r2SCAN shifted to the HSE06 gap gives orthorhombic H8 Hf1 Yb2 in #44 a static index of refraction (electronic only) of 3.24, an optical dielectric constant of 10.5, a refractive index n (λ = 589 nm) of 3.99, a long-wavelength birefringence of 0.277, a Δn(589 nm) of 0.319 and a lowest photon energy with direct absorption coefficient α_dir ≥ 1 μm⁻¹ of 1.49 eV.
r2SCAN shifted to the HSE06 gap predicts that hexagonal Ga1 Lu1 O3 in #194 has a static index of refraction (electronic only) of 1.93, an optical dielectric constant of 3.71, a refractive index n (λ = 589 nm) of 1.96, a long-wavelength birefringence of 0.026, a Δn(589 nm) of 0.025 and an Abbe number of 44.